Task: estimate the r²SCAN with HSE06's shift result for amorphous Si oxynitride with 49% N (remark: a learned potential made the glass).
Answer: calculated band gap energy by the Tauc method 5.04 eV and index of refraction (n) for 633 nm light 1.754

Task: estimate the r²SCAN with HSE06's shift result for a-Si0.6B0.4O0.94N0.57 (remark: a learned potential made the glass).
Answer: calculated band gap energy by the Tauc method 5.57 eV and index of refraction (n) for 633 nm light 1.651

Task: estimate the r²SCAN with HSE06's shift result for a-Si0.79Ba0.21O0.49N0.87 (remark: a learned potential made the glass).
Answer: calculated band gap energy by the Tauc method 4.37 eV and index of refraction (n) for 633 nm light 1.871

Q: What does r²SCAN with HSE06's shift give for a-As15Sb30Te31S24 (at.%) (remark: a learned potential made the glass; this method failed a lab check: Tauc gap, between like materials)?
A: The calculated band gap energy by the Tauc method is 0.837 eV.

Q: What does r²SCAN with HSE06's shift give for a-(SiO2)0.582(B2O3)0.241(Na2O)0.177 (remark: a learned potential made the glass)?
A: The calculated band gap energy by the Tauc method is 6.52 eV and the index of refraction (n) for 633 nm light is 1.486.

Task: estimate the r²SCAN with HSE06's shift result for a-ZrO2–TiO2 (57 mol% ZrO2, 43 mol% TiO2) (remark: a learned potential made the glass).
Answer: calculated band gap energy by the Tauc method 4.20 eV and index of refraction (n) for 633 nm light 2.325

Task: estimate the r²SCAN with HSE06's shift result for amorphous As50Sb12Te38 (remark: a learned potential made the glass; this method failed a lab check: Tauc gap, between like materials).
Answer: calculated band gap energy by the Tauc method 0.624 eV

Q: What does r²SCAN with HSE06's shift give for a-(SiO2)0.434(CaO)0.423(B2O3)0.143 (remark: a learned potential made the glass)?
A: The calculated band gap energy by the Tauc method is 6.63 eV and the index of refraction (n) for 633 nm light is 1.599.

Task: estimate the r²SCAN with HSE06's shift result for a-(SiO2)0.575(La2O3)0.149(ZrO2)0.184(TiO2)0.092 (remark: a learned potential made the glass).
Answer: calculated band gap energy by the Tauc method 5.14 eV and index of refraction (n) for 633 nm light 1.821

Q: What does r²SCAN with HSE06's shift give for a-(Ta2O5)0.587(SiO2)0.413 (remark: a learned potential made the glass)?
A: The calculated band gap energy by the Tauc method is 4.90 eV and the index of refraction (n) for 633 nm light is 1.903.

Q: What does r²SCAN with HSE06's shift give for a-Ge17Te28Se55 (at.%) (remark: a learned potential made the glass; this method failed a lab check: Tauc gap, between like materials)?
A: The calculated band gap energy by the Tauc method is 1.18 eV.

Task: estimate the r²SCAN with HSE06's shift result for amorphous Si50La40Ti10 oxide (remark: a learned potential made the glass).
Answer: calculated band gap energy by the Tauc method 4.55 eV and index of refraction (n) for 633 nm light 1.809

Task: estimate the r²SCAN with HSE06's shift result for amorphous Si25Ga15Ag10S50 (remark: a learned potential made the glass; this method failed a lab check: Tauc gap, between like materials).
Answer: calculated band gap energy by the Tauc method 1.74 eV

Q: What does r²SCAN with HSE06's shift give for a-(SiO2)0.758(K2O)0.186(Al2O3)0.056 (remark: a learned potential made the glass)?
A: The calculated band gap energy by the Tauc method is 6.26 eV and the index of refraction (n) for 633 nm light is 1.478.

Q: What does r²SCAN with HSE06's shift give for a-Al0.5Hf0.5O0.7N0.7 (remark: a learned potential made the glass)?
A: The calculated band gap energy by the Tauc method is 3.61 eV and the index of refraction (n) for 633 nm light is 2.199.

Task: estimate the r²SCAN with HSE06's shift result for amorphous Sb60Si7Te17S16 (remark: a learned potential made the glass; this method failed a lab check: Tauc gap, between like materials).
Answer: calculated band gap energy by the Tauc method 0.382 eV

Task: estimate the r²SCAN with HSE06's shift result for a-(SiO2)0.667(K2O)0.2(Na2O)0.133 (remark: a learned potential made the glass).
Answer: calculated band gap energy by the Tauc method 5.35 eV and index of refraction (n) for 633 nm light 1.497

Q: What does r²SCAN with HSE06's shift give for a-Ge26Se52S22 (at.%) (remark: a learned potential made the glass; this method failed a lab check: Tauc gap, between like materials)?
A: The calculated band gap energy by the Tauc method is 1.97 eV.

Q: What does r²SCAN with HSE06's shift give for a-Ge16As5Se79 (at.%) (remark: a learned potential made the glass; this method failed a lab check: Tauc gap, between like materials)?
A: The calculated band gap energy by the Tauc method is 1.65 eV.

Q: What does r²SCAN with HSE06's shift give for a-(TiO2)0.84(PbO)0.08(WO3)0.08 (remark: a learned potential made the glass)?
A: The calculated band gap energy by the Tauc method is 3.86 eV and the index of refraction (n) for 633 nm light is 2.422.

Task: estimate the r²SCAN with HSE06's shift result for a-(Nb2O5)0.575(GeO2)0.425 (remark: a learned potential made the glass).
Answer: calculated band gap energy by the Tauc method 4.35 eV and index of refraction (n) for 633 nm light 1.962

Task: estimate the r²SCAN with HSE06's shift result for a-Si8As27Sb20Se45 (at.%) (remark: a learned potential made the glass; this method failed a lab check: Tauc gap, between like materials).
Answer: calculated band gap energy by the Tauc method 1.25 eV

Task: estimate the r²SCAN with HSE06's shift result for a-(B2O3)0.286(SiO2)0.371(Al2O3)0.143(MgO)0.2 (remark: a learned potential made the glass).
Answer: calculated band gap energy by the Tauc method 6.91 eV and index of refraction (n) for 633 nm light 1.543

Task: estimate the r²SCAN with HSE06's shift result for a-(HfO2)0.726(Nb2O5)0.274 (remark: a learned potential made the glass).
Answer: calculated band gap energy by the Tauc method 4.29 eV and index of refraction (n) for 633 nm light 2.150

Q: What does r²SCAN with HSE06's shift give for a-(B2O3)0.286(SiO2)0.571(Al2O3)0.143 (remark: a learned potential made the glass)?
A: The calculated band gap energy by the Tauc method is 7.42 eV and the index of refraction (n) for 633 nm light is 1.469.

Task: estimate the r²SCAN with HSE06's shift result for a-(ZrO2)0.544(TiO2)0.344(Bi2O3)0.083(Al2O3)0.028 (remark: a learned potential made the glass).
Answer: calculated band gap energy by the Tauc method 3.98 eV and index of refraction (n) for 633 nm light 2.260

Task: estimate the r²SCAN with HSE06's shift result for a-(B2O3)0.297(Na2O)0.266(SiO2)0.438 (remark: a learned potential made the glass).
Answer: calculated band gap energy by the Tauc method 6.29 eV and index of refraction (n) for 633 nm light 1.472

Task: estimate the r²SCAN with HSE06's shift result for a-Si0.7Mg0.3O0.7N0.67 (remark: a learned potential made the glass).
Answer: calculated band gap energy by the Tauc method 5.03 eV and index of refraction (n) for 633 nm light 1.808

Task: estimate the r²SCAN with HSE06's shift result for amorphous Si57B31Al12 oxide (remark: a learned potential made the glass).
Answer: calculated band gap energy by the Tauc method 7.60 eV and index of refraction (n) for 633 nm light 1.455

Q: What does r²SCAN with HSE06's shift give for a-Se75Ge25 (remark: a learned potential made the glass; this method failed a lab check: Tauc gap, between like materials)?
A: The calculated band gap energy by the Tauc method is 1.70 eV.

Q: What does r²SCAN with HSE06's shift give for a-SiO1.45N0.36 (remark: a learned potential made the glass)?
A: The calculated band gap energy by the Tauc method is 5.81 eV and the index of refraction (n) for 633 nm light is 1.591.

Task: estimate the r²SCAN with HSE06's shift result for non-crystalline TiBiTeO$_{x}$ (Ti:Bi:Te = 62:17:21) (remark: a learned potential made the glass).
Answer: calculated band gap energy by the Tauc method 3.59 eV and index of refraction (n) for 633 nm light 2.338